[DFT (PBEsol)] fluoroperovskite caesium calcium fluoride, -1% (001) biaxial strain: mean atomic volume = 17.8 A^3/atom
[revPBE+D3(BJ)] cadmium(II) selenide (Fm-3m, #225), rock-salt (B1) input geometry (remark: doubtful): mean density of states in a window of roughly ±0.4 eV centred on EF = 0.153 states/eV per atom
[PBE+U] Co2InAsO6 (R3, #146): ΔHf = -1.60 eV atom⁻¹
[DFT (PBE)] VPtS2Se2 (P-3m1, #164): magnetic moment = 0.21 μB per atom
[WC] AuLi3 (Pm-3m): theoretical energy band gap = 0.00 eV
[optB88-vdW] K4Li2AsP (Amm2, #38), -3% (001) biaxial strain: mean atomic volume = 28.1 A^3/atom
[DFT (PBE)] PrMn4Fe2Ge6 (Cmm2, #35): lattice parameter a = 5.183 angstrom, lattice constant b = 9.002 angstrom, cell parameter along the c axis = 8.233 angstrom
[DFT (PBE)] MnAu (Pm-3m) (remark: not the ground state): mean atomic volume = 16.6 A^3/atom
[PET-OMat-S (machine-learned potential)] ScTaSbP (P-6m2), +2.4% uniaxial strain along [1-100]: strain-induced change in total energy = 2.717 meV atom⁻¹, uniaxial stress (tension positive) = 1.819 GPa
[SCAN] MoReP2 (P-3m1): mean density of states in a window of roughly ±0.2 eV centred on EF = 0.416 states/eV per atom
[DFT (PBE)] AgTlTeO3 (Iba2), +2.25% shear strain between [100] and [010]: CBM effective mass = 0.57 m0
[DFT (r2SCAN)] NaLaPb2O6 (P4/mmm) (remark: doubtful): mean density of states in a window of roughly ±0.2 eV centred on EF = 0.032 states/eV per atom